DFT results

rhombohedral AlGaSnI6 (R3), uniaxially strained by +1% along [1-100] | HSE06+D3(BJ) | atomic volume 38.5 Å3/atom
tetragonal KIn4I5 (I4/m) | PBEsol | hole conductivity effective mass (directional harmonic mean) 0.414 m_0 | Hill shear modulus 6.64 GPa | VRH-averaged elastic modulus E 17.61 GPa | C11 36.82 GPa | C12 9.95 GPa